First-principles data

NH2 adsorbed on Ru(10-15) precovered with 5.9 C2H5 per nm², 1.35 nm² cell | rev-vdW-DF2 (remark: this method missed its lab check on clean surfaces; the layer has a lower arrangement that the search missed; the search may have missed a lower arrangement of the layer) | E_form using NH3 gas and H2 gas as references: -0.67 eV | ΔE_ads relative to the clean surface (positive = weaker adsorption): 0.61 eV
nitrogen adatom on fluorine-precovered iridium (211) (11.0 × 10¹⁴ F atoms/cm²), 1.09 nm² cell | rev-vdW-DF2 (remark: this method missed its lab check on clean surfaces; the layer rearranges into a higher form than its reference, and a lower one may exist) | E_form using NH3 gas and H2 gas as references: 1.64 eV | ΔE_ads relative to the clean surface (positive = weaker adsorption): 1.44 eV
holes self-trapped as a peroxide in the +2 charge state in amorphous indium gallium oxide (In:Ga atomic ratio 3:1), on atoms within a few Å of an O site at the top of the valence band, originally bonded to In at 2.03 Å, In at 2.05 Å, In at 2.21 Å, Fermi level at the conduction band minimum, against the perfect film | HSE06 (relaxed in HSE06) (remark: a learned potential made the glass; not checked against measurements, and a related check on crystals missed; one site in one model) | defect formation energy E^f[X^q] for q = +2: 2.41 eV
cyclic adsorbate cyclo[C(CH2CH3)CH2CH2CH2CH2CH2] on a Mo(321) slab | optB88-vdW//rev-vdW-DF2 (remark: the same calculation in rev-vdW-DF2 missed its lab check) | E_form using CH4 gas and H2 gas as references: 4.38 eV